DFT results

According to optB88-vdW//rev-vdW-DF2, RhH(PF$_3$)(a) → RhH(a) + PF$_3$(a), RhAl(110), Al/Rh termination (remark: the same calculation in rev-vdW-DF2 missed its lab check; the barrier may be too low, as DFT didn't follow the whole path; an earlier saddle may be higher) has an activation barrier from the adsorbed reactant of 0.97 eV. At the optB88-vdW//rev-vdW-DF2 level, the reaction cyclo[C(C)CCCHCHCH]* → CCCHCHCHCC* on Ru(10-15) (remark: the same calculation in rev-vdW-DF2 missed its lab check) shows an activation barrier from the adsorbed reactant of 0.93 eV. At the RPBE//rev-vdW-DF2 level, the reaction MoH(EtCp)* → MoH* + (EtCp)* on Mo(110) (remark: the saddle has no imaginary mode on a rigid slab) shows an activation barrier from the adsorbed reactant of 0.26 eV. According to r2SCAN+rVV10//rev-vdW-DF2, the reaction CH2CHCHCH* → CHCHCHCH* + H* on Si-terminated C54-TiSi2(111) (remark: the same calculation in rev-vdW-DF2 missed its lab check; the surface itself rearranges) has an activation barrier from the adsorbed reactant of 1.08 eV.